| Crystal | Case | Theory | Remark | Adatom binding energy Eb, free-atom reference (positive = bound) [eV] |
|---|---|---|---|---|
| isolated In adatom on the bare RuO2(110) surface | unreacted with the surface | r2SCAN+rVV10 | this method missed its lab check; the slab's magnetism may be an artefact | 3.30 |
| a single Ni adatom on monolayer MoTe2 | unreacted with the surface | PBEsol | the same calculation in r2SCAN+rVV10 missed its lab check; an atom lies within the surface | 4.58 |
| single W adatom on bare hexagonal La2O3(0001) | unreacted with the surface | r2SCAN+rVV10 | this method missed its lab check | 2.17 |
| single Mn adatom on a free monolayer of MoS2, with one top S in 16 missing | unreacted with the surface | PBEsol | the same calculation in r2SCAN+rVV10 missed its lab check | 3.83 |
| single magnesium adatom on the (110) surface of molybdenum with half a monolayer of oxygen ordered (2×1) in threefold hollow sites | including reactions with the surface | PBEsol | the same calculation in r2SCAN+rVV10 missed its lab check; it reacts with the surface, and a lower structure may well be missing | 1.96 |
| isolated Ru adatom on the clean p(2×2) buckled-dimer Ge(100) surface | including reactions with the surface | PBEsol | the same calculation in r2SCAN+rVV10 missed its lab check; an atom lies within the surface; it reacts with the surface, and a lower structure may well be missing | 7.75 |
| isolated Sb adatom on the bare TiC(100) surface | unreacted with the surface | r2SCAN+rVV10 | this method missed its lab check | 2.71 |
| a single Rh adatom on bare IrO2(110) | unreacted with the surface | r2SCAN+rVV10 | this method missed its lab check; the thin slab distorts | 3.96 |